Simulation summary

Q: What does r²SCAN+rVV10 give for Ge(100)-(2×1) with one Cl on each dimer atom and adsorbed N2O (coverage 0.78 per nm², intact)?
A: The adsorption-induced deformation energy of the surface is 0.09 eV, the E_def(adsorbate) is 0.00 eV, the E_int between the deformed adsorbate and surface is -0.38 eV, the nonlocal dispersion component of E_ads is -0.21 eV, the change in zero-point energy upon adsorption is 0.03 eV and the highest-frequency harmonic mode of the adsorbate is 2357 1/cm.